Simulation summary

We ran HSE06 on r2SCAN geometries on a Ga atom (bonded to 4 O; 3.61 Å from the defect) at an O vacancy (charge 0; the missing O was bonded to 2 In, 1 Ga and 1 Zn; nearest metals In at 1.9 Å, Zn at 2.0 Å, Ga at 2.0 Å, In at 2.1 Å and Zn at 3.3 Å) in amorphous InGaZnO4 (remark: such values missed their lab check; a learned potential made the glass) and found that its quadrupole coupling C_Q of ⁷¹Ga is 15.1 MHz.
When a Ga atom (bonded to 4 O; 3.67 Å from the defect) at an O vacancy holding one H (charge +1; as H on metal; the missing O was bonded to 4 Ga; nearest metals Ga at 1.8 Å, Ga at 2.1 Å, Ga at 2.2 Å, Ga at 2.3 Å and Ga at 3.4 Å) in amorphous Ga2O3 is calculated with r2SCAN (remark: such values missed their lab check; a learned potential made the glass), the quadrupole coupling C_Q of ⁷¹Ga is 16.1 MHz and the field-gradient asymmetry η is 0.88.
When a Ga atom (bonded to 4 O; 2.70 Å from the defect) at interstitial H (charge -1; as H on metal; nearest metals In at 1.8 Å, Ga at 2.7 Å, Ga at 2.7 Å, Zn at 2.8 Å and Zn at 2.9 Å) in amorphous In-Ga-Zn oxide (In:Ga:Zn = 1:3:2) is calculated with r2SCAN (remark: such values missed their lab check; a learned potential made the glass; usually not the lowest form at this charge), the quadrupole coupling C_Q of ⁷¹Ga is -12.5 MHz and the field-gradient asymmetry η is 0.46.
We ran r2SCAN on a Ga atom (neighbours O at 1.90, 1.92, 1.96 and 1.99 Å; H at 1.74 Å; nearest metal In at 3.07 Å; 1.74 Å from the defect) at an O vacancy holding one H (charge +1; as H on metal; the missing O was bonded to 3 In and 1 Ga; nearest metals Ga at 1.8 Å, In at 2.2 Å, In at 2.3 Å, In at 2.3 Å and In at 3.4 Å) in a-In–Ga–Zn–O with cation ratio In:Ga:Zn = 5:1:3 (remark: such values missed their lab check; a learned potential made the glass; the sign means little, as η is near 1) and found that its quadrupole coupling C_Q of ⁷¹Ga is -21.9 MHz and its field-gradient asymmetry η is 0.92.
When a Ga atom (bonded to 5 O; 2.95 Å from the defect) at interstitial H (charge +1; as a hydroxyl; nearest metals Ga at 2.4 Å, In at 2.5 Å, Ga at 2.5 Å, Zn at 2.6 Å and Ga at 2.9 Å) in a-In–Ga–Zn–O with cation ratio In:Ga:Zn = 2:2:1 is calculated with r2SCAN (remark: such values missed their lab check; a learned potential made the glass), the quadrupole coupling C_Q of ⁷¹Ga is 16.7 MHz and the field-gradient asymmetry η is 0.82.
We ran LAK on r2SCAN geometries on a Ga atom (bonded to 5 O; 2.33 Å from the defect) at an O vacancy holding one H (charge +1; as H on metal; the missing O was bonded to 3 Ga; nearest metals Ga at 1.9 Å, Ga at 2.3 Å, Ga at 2.3 Å, Zn at 2.5 Å and Ga at 3.4 Å) in a-In–Ga–Zn–O with cation ratio In:Ga:Zn = 1:2:1 (remark: such values missed their lab check; a learned potential made the glass) and found that its quadrupole coupling C_Q of ⁷¹Ga is -16.3 MHz.
When a Ga atom (bonded to 4 O; 3.24 Å from the defect) at interstitial H (charge -1; as H on metal; nearest metals Ga at 1.6 Å, Ga at 1.7 Å, Ga at 2.9 Å, Ga at 3.1 Å and Ga at 3.2 Å) in a-In–Ga–Zn–O with cation ratio In:Ga:Zn = 1:4:1 is calculated with r2SCAN (remark: such values missed their lab check; a learned potential made the glass; usually not the lowest form at this charge), the quadrupole coupling C_Q of ⁷¹Ga is 19.4 MHz and the field-gradient asymmetry η is 0.27.
We ran HSE06 on r2SCAN geometries on a Ga atom (bonded to 5 O; to 6 O without the defect; 3.64 Å from the defect) at an O vacancy holding one H (charge -1; as H on metal; the missing O was bonded to 4 In; nearest metals In at 2.0 Å, In at 2.1 Å, In at 2.2 Å, In at 2.8 Å and Ga at 3.3 Å) in a-InGaO (In:Ga = 1:2) (remark: such values missed their lab check; a learned potential made the glass; metals trap two of the electrons, and in HSE06 such forms are almost never as stable as charge +1) and found that its quadrupole coupling C_Q of ⁷¹Ga is -30.9 MHz.